Calculations on an O atom (bonded to 1 Ga and 2 Zn; 2.49 Å from the defect) at an O vacancy (charge 0; the missing O was bonded to 2 Ga and 1 Zn; nearest metals Ga at 1.7 Å, Ga at 1.8 Å, Zn at 1.9 Å, Zn at 2.9 Å and Zn at 3.6 Å) in a-InGaZnO₄ (low density, 5.24 g/cc) with DFT-r2SCAN (remark: not checked against measurements; a learned potential made the glass; with the core hole its sign may differ) yield an initial-state O 1s binding-energy shift (relative to its element's mean in the defect-free film) of -0.03 eV and an initial-state O 1s binding-energy shift (relative to the same atom without the defect) of 0.21 eV.